* surface reaction Al(CH3)Br2_ads → Al(CH3)Br_ads + Br_ads on single-crystal Mo(321): harmonic transition-state theory on rev-vdW-DF2 (remark: this method missed its lab check on barriers; no saddle, as the path falls straight to the products; a reactant or product has no intact minimum; further bonds break past the saddle) log10 of the reverse rate constant in s⁻¹ at 300 °C, per site at unit coverages 7.7